Computed values

Q: What does DFT-r2SCAN give for Ag5BrCl5 in C2/m, no. 12?
A: The volume is 23 Å³/atom.